Simulation summary

Hf₀.₅Zr₀.₅O₂ in the antipolar orthorhombic phase, space group Pbca (No. 61), on a (001) polar-phase template at +1% epitaxial strain, in its own energetically favored orientation, one Hf₁₆Zr₁₆O₆₄ quasirandom configuration
functional: GGA-PBEsol
remark: not checked against measurements
ΔE vs. polar Pca21 film: -16.4 meV per formula unit

Hf₀.₂₅Zr₀.₇₅O₂ in the antipolar orthorhombic Pbca structure with a non-compensated O vacancy content of 1.56% (per O site), cell and ions relaxed to zero stress, single Zr₂₄Hf₈O₆₃ SQS cell
functional: DFT-LDA
remark: not checked against measurements
energy above the polar orthorhombic phase (Pca2_1): -15.7 meV per formula unit

reaction MoO₂(CH₃)Br* + H* → MoO₂Br* + CH₄* on the Mo(111) surface
functional: r²SCAN+rVV10//rev-vdW-DF2
remark: this method puts whole depositions too far uphill
surface reaction energy ΔE, each adsorbate in its own cell: 0.12 eV

transition state in the aqueous oxidation of the Ge-H bond of GeH(SiH3)(OH)-H (a cluster model of SiGe) by H2O2, 3 further explicit waters, etchant at 1 mol/L, one-step oxidation; at this point: Ge-O forms, H-O forms, Ge-H breaks, O-O breaks and 4 H transfers
functional: B3LYP-D4/C-PCM
r(Ge–H_leaving): 1.672 Å
imaginary frequency magnitude: 910 1/cm
internuclear distance of the nascent Ge–O bond: 2.907 Å
∠(forming bond, bond to LG): 14 deg

interstitial Ru in amorphous Ta₄N, relaxation started from the biggest holes in the network, averaged over sites
functional: PBEsol on r²SCAN geometries
remark: not checked against measurements; a learned potential made the glass
insertion energy relative to bulk Ru: -0.62 eV

gas-phase reaction Zn(C2H5)Cl → ZnCl + C2H5
functional: rev-vdW-DF2//PBE0-D3(BJ)
remark: not checked against measurements
ΔH_rxn at 298 K: 275.9 kJ mol⁻¹

an isolated pair of neutral As and I atoms, lowest electronic state found, head-on collision, by centre-of-mass energy
functional: scalar-relativistic MP2
remark: not checked against measurements
closest-approach distance at 1 eV: 1.971 Å
closest-approach distance at 3 eV: 1.880 Å
closest-approach distance at 10 eV: 1.700 Å
closest-approach distance at 30 eV: 1.468 Å
closest-approach distance at 100 eV: 1.170 Å
closest-approach distance at 300 eV: 0.914 Å

amorphous multicomponent oxide with In, Ga and Zn cations in a mole ratio of 3:1:2, In atom (bonded to 5 O; 3.07 Å from the defect) at interstitial H (charge +1; as a hydroxyl; nearest metals Zn at 2.5 Å, In at 2.7 Å, Ga at 2.8 Å, Ga at 3.0 Å and In at 3.1 Å)
functional: r²SCAN
remark: not checked against measurements; a learned potential made the glass; the structure isn't a minimum in HSE06; without the cell's charged background, about 0.2 eV higher per unit of positive charge; with the core hole its sign may differ
In 1s BE shift (initial state only) vs. mean In BE of the defect-free film: 0.13 eV
defect-induced initial-state shift in the In 1s binding energy of the same atom: 0.08 eV

elementary step SiCl₃CH₃* + * → SiCl₂CH₃* + Cl* on NiSi₂(111) with Si termination
functional: harmonic transition-state theory on RPBE//rev-vdW-DF2
remark: the reactant is unbound in this method, so this means little
decadic logarithm of the forward rate coefficient in s⁻¹ at 200 °C: 0.3
decadic logarithm of the forward rate coefficient in s⁻¹ at 300 °C: 2.4
decadic logarithm of the forward rate coefficient in s⁻¹ at 400 °C: 3.8

gas-phase dissociation PH2(SiMe3) → PH2 + SiMe3
functional: ωB97M-V//ωB97X-D3(BJ)
remark: not checked against measurements
0 K bond dissociation energy: 3.29 eV

interstitial Au in amorphous W₄N, relaxation started from the biggest holes in the network, averaged over sites
functional: RPBE on r²SCAN geometries
remark: the same calculation in r2SCAN missed its lab check; a learned potential made the glass; some hops end in hardly any well; single hops understate the barrier to diffusion
Em of the easiest single hop: 1.98 eV
E_sol at the saddle point of the easiest hop, referenced to bulk Au: 3.20 eV

perovskite-type KNbO₃, (001) epitaxial film at a biaxial misfit strain of -2%, P4mm phase
functional: DD-PBE0 on r²SCAN+rVV10 geometries
remark: not checked against measurements
computed band-gap energy: 3.2 eV

amorphous SiO2 with 4.1 OH per nm², TiCl4 adsorbed on a full inhibitor layer of bis(dimethylamino)dimethylsilane (bound by SiMe2(NMe2)2 + H* → SiC4H12N* + C2H7N; 2.1 per nm²), less one molecule per cell,, 1.45 nm² cell
functional: transition-state theory on HSE06-D3(BJ)//r²SCAN+rVV10
remark: not checked against measurements; one patch of a glass that a learned potential made; the reference layer relaxed to a lower form; the slab has a lower form; with estimated vibrations
Arrhenius parameter Ea of molecular desorption at 250 °C: 0.60 eV
log10 of the rate constant for non-dissociative desorption in s⁻¹ at 150 °C: 9.8
log10 of the rate constant for non-dissociative desorption in s⁻¹ at 250 °C: 11.2
log10 of the rate constant for non-dissociative desorption in s⁻¹ at 350 °C: 12.1

interstitial Al in amorphous Ni₅₅W₄₅, relaxation started from the biggest holes in the network, averaged over sites
functional: r²SCAN
remark: this method missed its lab check; a learned potential made the glass; other atoms move most in some hops; single hops understate the barrier to diffusion
Em of the easiest single hop: 2.21 eV

Ti-doped polar orthorhombic ZrO₂ (Pca2₁) with Ti on 18.8% of cation sites, stress-free, single Zr₂₆Ti₆O₆₄ special quasirandom structure, collective polarization reversal through the nonpolar tetragonal intermediate
functional: r²SCAN+rVV10
anion switching displacement relative to the cations (mean): 0.514 Å
effective anion charge averaged over the switching path: -1.97 e

interstitial H near the interface of monoclinic HfO2(001) on amorphous SiO2, 0.6 Å into the monoclinic HfO2 from interface 2, bonded to 1 O at charge +2, bonded to 1 Hf + 1 Si at charge -1
functional: HSE
remark: one site in one model; a metastable level; a lower state of another sort isn't counted; the H stays a proton, with its electrons on the stack's own atoms; its depth differs with its charge; this method missed its lab check
+1/0 transition energy with respect to the valence-band top of monoclinic HfO₂: 5.14 eV
E_CBM(monoclinic HfO₂) − ε(+1/0): 0.54 eV
Fermi level above the amorphous SiO₂ VBM at which charge states +1 and 0 have equal formation energy: 5.75 eV
depth of the (+1/0) defect level below the conduction band edge of amorphous SiO₂: 1.72 eV
0/-1 transition energy with respect to the valence-band top of monoclinic HfO₂: 3.25 eV
E_CBM(monoclinic HfO₂) − ε(0/-1): 2.43 eV

the gas-phase dissociation BH2(NMe2) → BH2 + NMe2
functional: B2GP-PLYP-D3(BJ)//ωB97X-D3(BJ)
remark: not checked against measurements
0 K bond dissociation energy: 5.60 eV

amorphous In-Ga-Zn oxide (In:Ga:Zn = 1:3:6), O atom (bonded to 1 Ga and 2 Zn; to 1 Ga and 3 Zn without the defect; 2.86 Å from the defect) at an O vacancy holding one H (charge -1; as H on metal; the missing O was bonded to 2 Ga and 2 Zn; nearest metals Ga at 1.3 Å, Zn at 1.8 Å, Zn at 2.0 Å, Zn at 3.1 Å and Ga at 3.6 Å)
functional: r²SCAN
remark: not checked against measurements; a learned potential made the glass; metals trap two of the electrons, and in HSE06 such forms are almost never as stable as charge +1; includes a lasting rearrangement of the glass; without the cell's charged background, about 0.2 eV higher per unit of positive charge; with the core hole its sign may differ
O 1s BE shift (initial state only) vs. mean O BE of the defect-free film: -0.83 eV
defect-induced initial-state shift in the O 1s binding energy of the same atom: -0.34 eV

substitutional defect Ti_Zr in an unsupported 1T-ZrS₂ sheet one monolayer thick
functional: dielectric-dependent range-separated hybrid r²SCAN
remark: the defect holds the carrier little better than the perfect sheet does; no stable state was found at the charge between them; such values missed their lab check
(0/2+) thermodynamic transition level above the valence band edge: 0.40 eV
(0/2+) thermodynamic transition level below the conduction band edge: 2.46 eV
(+2/0) charge transition level relative to the vacuum level: -7.11 eV

gas-phase reaction IrF3 → IrF2 + F
functional: a collision-limit estimate on CCSD(T)//PBE0-D3(BJ) with Lindemann falloff
remark: not checked against measurements; the program warned about an electronic state
log10(k_max / s⁻¹) at 300 °C in 100 Pa N₂, with k_max an upper bound on the rate constant: -13.7

OH-terminated amorphous TiO₂ (4.1 OH nm⁻²), reaction Ru(tmm)(CO)3 → Ru(tmm)(CO)2* + CO (Ru(tmm)(CO)3 = tricarbonyl(trimethylenemethane)ruthenium) at a full inhibitor layer of bis(dimethylamino)dimethylsilane (bound by SiMe2(NMe2)2 + H* → SiC4H12N* + C2H7N; 2.0 per nm²), in-plane cell area 1.46 nm²
functional: HSE06-D3(BJ)//r²SCAN+rVV10
remark: not checked against measurements; one patch of a glass that a learned potential made
saddle-point energy relative to the isolated reactants: 1.41 eV
activation barrier relative to the adsorbed state: 2.08 eV
ΔETS = ETS(with inhibitor) − ETS(without inhibitor), best site on each surface: 0.60 eV
E(adsorbed products) − E(separated reactants): 1.11 eV
ΔEr for non-interacting reactants going to non-interacting products: 1.29 eV

the aqueous conversion of [MoO2Cl2(H2O)2] (distorted octahedral, singlet) to [MoO2Cl2(H2O)] (trigonal bipyramidal, singlet), balanced by liquid water
functional: ωB97M-V/SMD//B3LYP-D4 with no outer waters
remark: not checked against measurements
standard Gibbs free energy change at 25 °C: 20.0 kJ mol⁻¹

amorphous multicomponent oxide with In, Ga and Zn cations in a mole ratio of 4:2:3, Ga atom (bonded to 4 O; 3.20 Å from the defect) at interstitial H (charge -1; as H on metal; nearest metals Zn at 1.7 Å, In at 2.0 Å, Zn at 2.4 Å, Ga at 3.2 Å and In at 3.2 Å)
functional: HSE06 on r²SCAN geometries
remark: such values missed their lab check; a learned potential made the glass; usually not the lowest form at this charge
⁷¹Ga QCC (C_Q): 17.0 MHz

reaction C2H2* → 2 CH* on Si-terminated C49-TiSi2(021) (axes a < c < b)
functional: RPBE//rev-vdW-DF2
energy barrier for the surface reaction from the adsorbed initial state: 0.77 eV
Ea,app (from the gas-phase reactant): -0.99 eV

metathesis reaction Pt(CH₃)₂(CO)₂ + BH₃ → PtH(CH₃)(CO)₂ + BH₂CH₃ in the gas phase
functional: ωB97M-V//ωB97X-D3(BJ)
Eckart transmission coefficient for the highest-energy transition state at 100 °C: 1
Eckart transmission coefficient for the highest-energy transition state at 200 °C: 1
Eckart transmission coefficient for the highest-energy transition state at 300 °C: 1
Eckart transmission coefficient for the highest-energy transition state at 400 °C: 1

TiN(100) (clean surface), reaction Ru(dmbd)(CO)3 → Ru(dmbd)(CO)2* + CO* (Ru(dmbd)(CO)3 = tricarbonyl(2,3-dimethylbutadiene)ruthenium) at a full inhibitor layer of trimethoxy(propyl)silane (bound by Si(nPr)(OMe)3 → SiC5H13O2* + CH3O*; 1.7 per nm²), in-plane cell area 1.78 nm²
functional: rev-vdW-DF2//r²SCAN+rVV10
remark: not checked against measurements; an unconfirmed saddle
saddle-point energy relative to the isolated reactants: 1.16 eV
ΔETS = ETS(with inhibitor) − ETS(without inhibitor), best site on each surface: 1.72 eV

initially bare α-Al₂O₃(0001) slab carrying 2.9 adsorbed HF per nm², 1.37 nm² slab cell
functional: r²SCAN+rVV10
Q_Bader (mean, before modification) of surface Al that ends up bonded to 1 added F: 2.55 e
mean Bader charge of surface Al bonded to 1 added F, after modification: 2.59 e
initial mean bond distance to back-bonded O neighbors, intact bonds, for surface Al that takes up 1 added F: 1.687 Å
avg. Al-O back bond length, modified surface, intact bonds, surface Al with 1 added F: 1.775 Å

hexagonal germanium [No. 194], shear displacement by [0001] across the (101̄0) plane, slip between atomic layers separated by 2.31 Å
functional: r²SCAN
remark: not checked against measurements
γ_usf with in-plane atomic positions held fixed and relaxation along the plane normal: 1260 mJ/m²
normalised shear displacement at the peak of the γ-line, out-of-plane relaxation only: 0.23
ideal shear strength (atoms relaxed only normal to the slip plane): 12.78 GPa

CH₃CHO adsorbed on the (111) facet of CoSi₂ with Si as the terminating layer
functional: detailed balance with unit sticking on r²SCAN+rVV10//rev-vdW-DF2
remark: the same calculation in rev-vdW-DF2 missed its lab check on binding energies
log10 k_des(200 °C) in s⁻¹: 5.2
log10 k_des(300 °C) in s⁻¹: 7.4
log10 k_des(400 °C) in s⁻¹: 9.0

hexagonal Ti₂AlN [No. 194]
functional: RPBE
remark: not checked against measurements
total Fermi surface area, summed over both spins: 21.1 Å⁻²
average Fermi velocity: 3.97 ×10⁵ m/s
g(EF), electronic density of states per atom at the Fermi level: 0.498 states/(eV atom)

O atom elimination from CrO₂(NH₂)₂ upon gas-phase electron capture to leave the CrO(NH₂)₂⁻ anion
functional: PBE0-D3(BJ)//ωB97X-D3(BJ)
remark: not checked against measurements; the double hybrid and the other functionals disagree; a structure keeps a stray imaginary mode
thermodynamic threshold (T = 0 K): 3.12 eV

bare Cu(111) surface, isopropoxodimethylaluminium adsorbed on a full inhibitor layer of acetylacetone (enol) (bound by Hacac → C5H7O2* + ½ H2; 2.7 per nm²), less one molecule per cell,, in-plane cell area 1.48 nm²
functional: optB88-vdW//r²SCAN+rVV10
remark: not checked against measurements
molecular adsorption energy (negative if bound): -1.83 eV